{"formula": "SrMnN2", "sg": "Cmce", "xc": "r²SCAN", "avg. Bader charge (Sr) [e]": 1.51, "avg. Bader charge (Mn) [e]": 1.39, "avg. Bader charge (N) [e]": -1.45}
{"formula": "CeHf₇O₁₆", "sg": "#1", "xc": "r2SCAN shifted to the HSE06 gap", "index of refraction at 589 nm for light polarized 59° from the c-axis": 2.14, "RI at 589 nm (vibration direction 32° from a)": 2.15, "refractive index at 589 nm in a direction 28° from the b axis": 2.19}
{"formula": "Ba₂SnAs₂", "sg": "#14", "xc": "r2SCAN with spin–orbit coupling", "VB spin splitting [meV]": 0.00, "valence-band linear Rashba/Dresselhaus spin-splitting coefficient [eV Å]": 0.00, "spin-splitting energy ΔE (CB) [meV]": 0.00, "CB spin-splitting coefficient α [eV Å]": 0.00}
{"formula": "CsLaCuCl₆", "sg": "#5", "xc": "r2SCAN+rVV10 shifted to the HSE06 gap", "n∞": 1.69, "ε∞": 2.84, "index of refraction n for 589 nm light": 1.72, "birefringence Δn at long wavelengths": 0.110, "birefringence (λ = 589 nm)": 0.130, "Abbe value": 24}
{"formula": "CrNi₂Rh₅", "sg": "#139", "xc": "r²SCAN", "CIE L*": 89, "CIE 1976 a* coordinate": 0.00, "colour coordinate b*": 3, "CIELAB chroma C*": 3}
{"formula": "ZrZn₂Al₅", "sg": "#139", "xc": "r²SCAN", "reflectivity at 450 nm [%]": 65, "reflectivity at 550 nm [%]": 61, "reflectivity at 633 nm [%]": 67, "reflectivity at 650 nm [%]": 69}
{"formula": "MnCo₄Sn₆", "sg": "#8", "xc": "r²SCAN", "ρ_calc [g/cm3]": 8.31}
{"formula": "Rb₄CdCl₆", "sg": "#167", "xc": "r2SCAN+rVV10", "average atomic basin volume of rubidium from Bader analysis [Å3]": 27.5, "average atomic basin volume of cadmium from Bader analysis [Å3]": 15.8, "average atomic basin volume of chlorine from Bader analysis [Å3]": 33.7}